Calculated properties

Formula, Space group, Method, Average interband contribution to Im(ε) in the 800–2500 nm range
Zr5Bi3P, P63/mcm, r²SCAN, 39
YMgAl, "P63/mmc, no. 194", r²SCAN, 24
Y2NiSb, "Amm2, no. 38", r²SCAN, 19
NiPdAuIn, Pmmm, r²SCAN, 53